Calculated properties

Compound & Symmetry & System & Functional & Result \\
\hline
monoclinic Ca$_{6}$SSe$_{5}$ & C2/m & - & DFT-r2SCAN & mass density 3.605 g/cc; average nearest-neighbor distance ⟨d$_{NN}$⟩ 2.919 Å; cell parameter a 7.222 Å; unit-cell edge length b 12.51 Å; cell length c 7.220 Å; angle β between the conventional lattice vectors a and c 109.5 ° \\
orthorhombic Pb$_{2}$Sn$_{2}$SSe$_{3}$ & Pmm2 & uniaxial strain ∥ [010]: -1.5% & DFT-r2SCAN & maximum distance from Se to its first-shell neighbors 3.229 Å; avg. transverse strain ε$_{T}$ 0.141 % \\